First-principles data

Calculations on an ordered monolayer of the phosphonic acid C12H27O3P (R-PO(OH)2 → RPO3H* + ½ H2, R = dodecyl) on bare Mo(110) with r2SCAN+rVV10 on rev-vdW-DF2 geometries (remark: not checked against measurements; a small difference, which magnifies errors) yield a reaction energy per additional molecule as coverage goes from 3.58 to 4.09 nm⁻² (negative if favourable) of -4.2 eV and a reaction energy per additional molecule as coverage goes from 4.09 to 4.77 nm⁻² (negative if favourable) of -5.2 eV.
Calculations on an O atom (bonded to 1 In and 3 Ga at 1.83 to 2.42 Å) in a-In-Ga-O (cation ratio In:Ga = 2:1) (pristine, quenched model 1) with LAK on r2SCAN geometries (remark: such values missed their lab check; a learned potential made the glass) yield an electric quadrupole coupling constant C_Q of the O-17 nucleus of -3.15 MHz.
With rev-vdW-DF2, we obtain for an ordered monolayer of the phosphonic acid C6H7O3P (R-PO(OH)2 → RPO3H* + H*, R = phenyl, H* on a surface anion) on uncoated Cu2O(111) substrate (areal density 4.84 nm⁻², 3-molecule supercell) (remark: not checked against measurements; a non-stoichiometric surface may be more stable; not every molecule is bonded to the surface; protons moved, so the layer isn't quite the equation's product; includes a rearrangement of the surface) an energy change per molecule on reaction of the gas with the uncoated surface (negative if energy is released) of -2.19 eV and a reaction energy per unit area relative to the uncoated surface and gas-phase molecules (negative = favorable) of -10.6 eV/nm².
Calculations on the Ga_W defect 5.1 Å beneath the Si-terminated surface of tetragonal WSi2(112) with RPBE on rescaled rev-vdW-DF2 geometries (remark: the same calculation in rev-vdW-DF2 missed its lab check on pure metals) yield a ΔE_sub (Ga from GaH3(g) − 3/2 H2(g), W to W(s)) of 1.98 eV.